DFT results

| compound | symmetry | system | functional | calculated VBM–CBM gap [eV] |
|---|---|---|---|---|
| Y3Se2 | R-3c | (10-11) surface, 8.5 Å film | HSE06 hybrid DFT | 0.0 |
| Ag5Au | P-62m | (10-10) slab, 17.1 Å film | HSE06 hybrid DFT | 0.0 |